Q: What does HSE06@PBE give for cubic LiBaF3 (space group Pm-3m) (sheared by +3% between the [110] and [001] axes)?
A: The calculated bandgap is 8.82 eV.
Experiment gives unstrained LiBaF3 (Pm-3m) a band gap of 9.8 eV.